Calculated properties

tetragonal BaPd2As2 (space group I4/mmm), geometry optimized at the r²SCAN level by LAK + Boltzmann transport with a constant mean free path (remark: the same calculation in r2SCAN missed its lab check; so anisotropic that a polycrystal's value can lie far from the mean) → single-band carrier concentration at 295 K from the absolute value of the mean RH 12.1 ×10²² cm⁻³, Hall mobility μH at 295 K per nanometer of mean free path 0.273 cm² V⁻¹ s⁻¹
tetragonal Pt5GaP (space group P4/mmm), geometry optimized at the r²SCAN level by r2SCAN + Boltzmann transport with a constant mean free path (remark: this method missed its lab check; the lattice has imaginary phonons at 295 K in one or more functionals; the bands' parts of the mean Hall coefficient nearly cancel, so unequal scattering could change even its sign) → single-band carrier concentration at 295 K from the absolute value of the mean RH 1.17 ×10²² cm⁻³, Hall mobility μH at 295 K per nanometer of mean free path 1.41 cm² V⁻¹ s⁻¹
orthorhombic Zr2CuSi4 (space group Cmcm), at the r2SCAN equilibrium geometry, lattice constants ordered c < a < b by r2SCAN+SOC + Boltzmann transport with a constant mean free path (remark: the same calculation in r2SCAN missed its lab check; so anisotropic that a polycrystal's value can lie far from the mean) → single-band carrier concentration at 295 K from the absolute value of the mean RH 0.899 ×10²² cm⁻³, Hall mobility μH at 295 K per nanometer of mean free path 2.91 cm² V⁻¹ s⁻¹
LaCoGe3 (space group I4mm), r2SCAN structure by LAK + Boltzmann transport with a constant mean free path (remark: the same calculation in r2SCAN missed its lab check) → single-band carrier concentration at 295 K from the absolute value of the mean RH 9.97 ×10²² cm⁻³, Hall mobility μH at 295 K per nanometer of mean free path 0.302 cm² V⁻¹ s⁻¹
HfNi4As2 (space group P42/mnm), r2SCAN structure by r2SCAN + Boltzmann transport with a constant mean free path (remark: this method missed its lab check) → single-band carrier concentration at 295 K from the absolute value of the mean RH 12.1 ×10²² cm⁻³, Hall mobility μH at 295 K per nanometer of mean free path 0.426 cm² V⁻¹ s⁻¹
trigonal Ti3O (space group P312), geometry optimized at the r²SCAN level by r2SCAN + Boltzmann transport with a constant mean free path (remark: this method missed its lab check; the bands' parts of the mean Hall coefficient nearly cancel, so unequal scattering could change even its sign) → single-band carrier concentration at 295 K from the absolute value of the mean RH 1.95 ×10²² cm⁻³, Hall mobility μH at 295 K per nanometer of mean free path 0.900 cm² V⁻¹ s⁻¹
B2 RuGa (space group Pm-3m), geometry optimized at the r²SCAN level by PBEsol + Boltzmann transport with a constant mean free path (remark: the same calculation in r2SCAN missed its lab check) → single-band carrier concentration at 295 K from the absolute value of the mean RH 4.69 ×10²² cm⁻³, Hall mobility μH at 295 K per nanometer of mean free path 2.33 cm² V⁻¹ s⁻¹
tetragonal Cr2B (space group I4/mcm), geometry optimized at the r²SCAN level by LAK + Boltzmann transport with a constant mean free path (remark: the same calculation in r2SCAN missed its lab check; the lattice has imaginary phonons at 295 K in one or more functionals; so anisotropic that a polycrystal's value can lie far from the mean) → single-band carrier concentration at 295 K from the absolute value of the mean RH 2.75 ×10²² cm⁻³, Hall mobility μH at 295 K per nanometer of mean free path 2.35 cm² V⁻¹ s⁻¹
MgCu2 (space group Fd-3m), r2SCAN structure by HSE06 + Boltzmann transport with a constant mean free path (remark: the same calculation in r2SCAN missed its lab check) → single-band carrier concentration at 295 K from the absolute value of the mean RH 5.31 ×10²² cm⁻³, Hall mobility μH at 295 K per nanometer of mean free path 1.52 cm² V⁻¹ s⁻¹
orthorhombic YNiIn2 (space group Cmcm), relaxed using the r2SCAN functional, a the shortest axis and b the longest by PBEsol + Boltzmann transport with a constant mean free path (remark: the same calculation in r2SCAN missed its lab check) → single-band carrier concentration at 295 K from the absolute value of the mean RH 1.70 ×10²² cm⁻³, Hall mobility μH at 295 K per nanometer of mean free path 1.92 cm² V⁻¹ s⁻¹
B2 LuMg (space group Pm-3m), r2SCAN structure by HSE06 + Boltzmann transport with a constant mean free path (remark: the same calculation in r2SCAN missed its lab check; the mean Hall coefficient's sign depends on the scattering that is assumed) → single-band carrier concentration at 295 K from the absolute value of the mean RH 53.4 ×10²² cm⁻³, Hall mobility μH at 295 K per nanometer of mean free path 0.102 cm² V⁻¹ s⁻¹
C49 ZrSi2, at the r2SCAN equilibrium geometry, lattice constants ordered c < a < b by PBEsol + Boltzmann transport with a constant mean free path (remark: the same calculation in r2SCAN missed its lab check; so anisotropic that a polycrystal's value can lie far from the mean) → single-band carrier concentration at 295 K from the absolute value of the mean RH 0.450 ×10²² cm⁻³, Hall mobility μH at 295 K per nanometer of mean free path 5.93 cm² V⁻¹ s⁻¹
pyrite-type CuSe2, geometry optimized at the r²SCAN level by LAK + Boltzmann transport with a constant mean free path (remark: the same calculation in r2SCAN missed its lab check) → single-band carrier concentration at 295 K from the absolute value of the mean RH 2.99 ×10²² cm⁻³, Hall mobility μH at 295 K per nanometer of mean free path 1.36 cm² V⁻¹ s⁻¹
SrRu2P2 (space group I4/mmm), r2SCAN structure by r2SCAN+SOC + Boltzmann transport with a constant mean free path (remark: the same calculation in r2SCAN missed its lab check) → single-band carrier concentration at 295 K from the absolute value of the mean RH 3.50 ×10²² cm⁻³, Hall mobility μH at 295 K per nanometer of mean free path 0.877 cm² V⁻¹ s⁻¹
NaAu2 (space group Fd-3m), r2SCAN structure by LAK + Boltzmann transport with a constant mean free path (remark: the same calculation in r2SCAN missed its lab check) → single-band carrier concentration at 295 K from the absolute value of the mean RH 4.00 ×10²² cm⁻³, Hall mobility μH at 295 K per nanometer of mean free path 1.04 cm² V⁻¹ s⁻¹
tetragonal Ta2Si (space group I4/mcm), geometry optimized at the r²SCAN level by r2SCAN + Boltzmann transport with a constant mean free path (remark: this method missed its lab check; the bands' parts of the mean Hall coefficient nearly cancel, so unequal scattering could change even its sign) → single-band carrier concentration at 295 K from the absolute value of the mean RH 2.32 ×10²² cm⁻³, Hall mobility μH at 295 K per nanometer of mean free path 1.62 cm² V⁻¹ s⁻¹
MnP-type IrSi, r²SCAN geometry, b < a < c setting by HSE06 + Boltzmann transport with a constant mean free path (remark: the same calculation in r2SCAN missed its lab check; the lattice has imaginary phonons at 295 K in one or more functionals; so anisotropic that a polycrystal's value can lie far from the mean) → single-band carrier concentration at 295 K from the absolute value of the mean RH 1.17 ×10²² cm⁻³, Hall mobility μH at 295 K per nanometer of mean free path 3.00 cm² V⁻¹ s⁻¹
cubic La5Ru3Al2 (space group I2_13), geometry optimized at the r²SCAN level by r2SCAN + Boltzmann transport with a constant mean free path (remark: this method missed its lab check; the bands' parts of the mean Hall coefficient nearly cancel, so unequal scattering could change even its sign) → single-band carrier concentration at 295 K from the absolute value of the mean RH 3.96 ×10²² cm⁻³, Hall mobility μH at 295 K per nanometer of mean free path 0.509 cm² V⁻¹ s⁻¹
B2 ScCd (space group Pm-3m), geometry optimized at the r²SCAN level by LAK + Boltzmann transport with a constant mean free path (remark: the same calculation in r2SCAN missed its lab check) → single-band carrier concentration at 295 K from the absolute value of the mean RH 4.30 ×10²² cm⁻³, Hall mobility μH at 295 K per nanometer of mean free path 1.22 cm² V⁻¹ s⁻¹
Hf2Co (space group Fd-3m), r2SCAN structure by r2SCAN+SOC + Boltzmann transport with a constant mean free path (remark: the same calculation in r2SCAN missed its lab check) → single-band carrier concentration at 295 K from the absolute value of the mean RH 7.21 ×10²² cm⁻³, Hall mobility μH at 295 K per nanometer of mean free path 0.329 cm² V⁻¹ s⁻¹
delta′-NbN (space group P6_3/mmc), geometry optimized at the r²SCAN level by PBEsol + Boltzmann transport with a constant mean free path (remark: the same calculation in r2SCAN missed its lab check) → single-band carrier concentration at 295 K from the absolute value of the mean RH 1.62 ×10²² cm⁻³, Hall mobility μH at 295 K per nanometer of mean free path 1.76 cm² V⁻¹ s⁻¹
beta-NbPd3, at the r2SCAN equilibrium geometry, lattice constants ordered c < a < b by HSE06 + Boltzmann transport with a constant mean free path (remark: the same calculation in r2SCAN missed its lab check; so anisotropic that a polycrystal's value can lie far from the mean) → single-band carrier concentration at 295 K from the absolute value of the mean RH 3.65 ×10²² cm⁻³, Hall mobility μH at 295 K per nanometer of mean free path 0.818 cm² V⁻¹ s⁻¹
cubic MoAl12 (space group Im-3), geometry optimized at the r²SCAN level by HSE06 + Boltzmann transport with a constant mean free path (remark: the same calculation in r2SCAN missed its lab check) → single-band carrier concentration at 295 K from the absolute value of the mean RH 1.07 ×10²² cm⁻³, Hall mobility μH at 295 K per nanometer of mean free path 2.53 cm² V⁻¹ s⁻¹
Sr2Pd3P3 (space group Immm), r2SCAN structure, axes a < b < c by PBEsol + Boltzmann transport with a constant mean free path (remark: the same calculation in r2SCAN missed its lab check; so anisotropic that a polycrystal's value can lie far from the mean) → single-band carrier concentration at 295 K from the absolute value of the mean RH 1.12 ×10²² cm⁻³, Hall mobility μH at 295 K per nanometer of mean free path 2.05 cm² V⁻¹ s⁻¹